Compound & Symmetry & Case & Functional & Remark & Result \\
\hline
monoclinic Hf1 S1 Se1 & No. 12 & - & r2SCAN+rVV10 & - & directional harmonic mean hole mass ⟨1/m$_h$*⟩⁻¹ 0.314 m_0 \\
rhombohedral As2 Na1 Sn2 (11$\bar{2}$0) & No. 166 & 4.1-Å-thick slab & DFT (PBEsol) & - & vacuum work function 4.28 eV \\
trigonal B2 C1 Te1 & No. 156 & 2D sheet, 2-layer-thick film & DFT-LDA & doubtful & vacuum work function 3.34 eV \\
rhombohedral Co1 Ni1 Si3 V1 & No. 160 & neutral Si-on-Co antisite defect (Si$_\text{Co}$) (next to 7 Si and 1 V), 36-site supercell & DFT (r2SCAN) & - & density of states within about 0.4 eV of the Fermi energy 0.475 states/eV per atom \\
tetragonal ordered Sc$_{0.5}$In$_{0.5}$N & No. 123 & neutral Sc vacancy (V$_\text{Sc}$), 32-site supercell & DFT-LDA & doubtful: the moment doesn't fit the electron count, so bands are partly filled on this k-mesh & computed largest energy gap near the Fermi level 0.616 eV; computed E$_{LUMO}$ − E$_{HOMO}$ 0.000 eV \\
rhombohedral ordered ZnSe$_{0.5}$Te$_{0.5}$ & No. 160 & neutral Zn-on-Se antisite defect (Zn$_\text{Se}$), supercell size: 28 atoms, reference: pure elements & PET-OMat-S (machine-learned potential) & - & E$_{form}$ 3.58 eV \\
TiSiO4 & Cmmm & (010) surface, 9.4 Å film & DFT (PBE) & - & ionization energy 7.40 eV \\
monoclinic Cd1 Mg1 Te4 Zn2 & No. 8 & - & DFT (PBEsol) & - & bulk elastic modulus 44 GPa \\